DFT results

At the RPBE//r²SCAN+rVV10 level, the reaction Si2H6(g) → Si2H5* + H* (dissociative adsorption; Si2H5 goes to the Ge atom and H to the Si atom) at neighbouring atoms of two dimers in one row (bare Si and bare Ge) on clean Si(001)-2×1 (2.36 nm² cell) (remark: not checked against measurements; a state with two lone dangling bonds may have a lower, spin-polarized form) shows a reaction energy (from the separated reactants to the product) of -0.92 eV.